DFT results

[DFT-r2SCAN] CrHfN3Ti(010) surface in Imm2, #44, 4.3 Å film: surface energy = 1.30 J/m²
[PET-OMAD-S+D3(BJ) (machine-learned potential)] cubic AsB(110) surface in F-43m, #216, 15.3 Å film: surface energy = 2.06 J/m²
[AM05] GeSiTi(110) surface in F222, #22, 8.5 Å film (remark: doubtful: it includes the strain energy of another functional's geometry): surface energy = 2.14 J/m²
[DFT-r2SCAN] SrPd2BiP in I4mm, (110) surface, 8.9 Å film (remark: doubtful: the cells may differ in a second way, such as a distortion that only some of them made, so their differences needn't come from the stated change): surface energy = 0.62 J/m²
[rVV10] rock-salt LaTe(110) surface in Fm-3m, #225, 6.8 Å film (remark: doubtful: it includes the strain energy of another functional's geometry): surface energy = 0.87 J/m²
[DFT-PBEsol] NiSiTi(001) surface in P4/nmm, #129, 6.2 Å film (remark: doubtful: it includes the strain energy of another functional's geometry): surface energy = 1.94 J/m²
[DFT-r2SCAN] HfNZr(100) surface in Pmn21, #31, 8.2 Å film (remark: doubtful: it includes the strain energy of another functional's geometry): surface energy = 2.44 J/m²
[DFT-PBE] fcc In(311) surface, 10.1 Å film: surface energy = 0.34 J/m²; vs experimental value: In (I4/mmm): mean surface energy = 0.63 J/m² (generally measured just below melting point)
[PET-MAD-S 1.6 (machine-learned potential)] fluorite-type Al2Pt(110) surface, 8.4 Å film: surface energy = 1.43 J/m²
[DFT-PBEsol] AsIn(001) surface in Pa-3, #205, 3.7 Å film: surface energy = 0.34 J/m²; vs experimental value: AsIn (F-43m): surface energy = 0.43 J/m² (single crystal, (110) face, indentation)
[PBE+D4] rock-salt SrO in Fm-3m, (001) surface, 7.7 Å film (remark: doubtful: it includes the strain energy of another functional's geometry): surface energy = 0.66 J/m²
[DFT-PBEsol] GeMgP2(110) surface in I-42d, #122, 4.1 Å film (remark: doubtful: it includes the strain energy of another functional's geometry): surface energy = 0.71 J/m²
[PBE+rVV10L] cubic CoGe(001) surface, 4.6 Å film (remark: doubtful: it includes the strain energy of another functional's geometry): surface energy = 1.53 J/m²
[DFT-r2SCAN] FeNi2(100) surface in I4/mmm, #139, 3.8 Å film (remark: doubtful: it includes the strain energy of another functional's geometry): surface energy = 2.48 J/m²
[DFT-PBEsol] AsLiRh2(110) surface in Fm-3m, #225, 6.2 Å film: surface energy = 1.24 J/m²
[DFT-PBE] NiAs-type PtSb(11-20) surface in P63/mmc, #194, 4.2 Å film: surface energy = 0.37 J/m²
[DFT-r2SCAN] MnP-type NiSi(001) surface in Pnma, #62, 13.8 Å film: surface energy = 2.07 J/m²
[DFT-PBEsol] ordered Ge0.5Sn0.5O2(010) surface in Cmmm, #65, 9.8 Å film: surface energy = 1.19 J/m²
[PET-OMat-S (machine-learned potential)] theta-NTa(11-20) surface in P-6m2, #187, 10.3 Å film: surface energy = 2.58 J/m²
[WC] rock-salt HfN(001) surface in Fm-3m, #225, 9.0 Å film (remark: doubtful: it includes the strain energy of another functional's geometry): surface energy = 1.73 J/m²
[PBE+D3(BJ)] ordered Sn0.5Si0.5O2(100) surface in P21, #4, 9.3 Å film (remark: doubtful: it includes the strain energy of another functional's geometry): surface energy = 0.44 J/m²
[DFT-PBEsol] Al2AsInP2(11-20) surface in P3m1, #156, 4.0 Å film: surface energy = 0.61 J/m²
[DFT-PBE] GeMg2Se3(11-20) surface in P-3m1, #164, 5.9 Å film: surface energy = 0.68 J/m²
[MACE-MPA-0 (machine-learned potential)] Ga2RhRu(110) surface in Fm-3m, #225, 4.2 Å film: surface energy = 1.60 J/m²